solid Ti(C3H9SSi)2(C5H5)2 (C3H9SSi has SMILES C[Si](C)(C)[S-]), molecular crystal, space group P21/c, 8 formula units per primitive cell by rev-vdW-DF2 => mean r(Ti–S) 2.425 Å, mean r(Ti–C) 2.401 Å, minimum intermolecular S–H distance 2.63 Å, minimum intermolecular C–H distance 2.55 Å, shortest intermolecular H···H distance 2.15 Å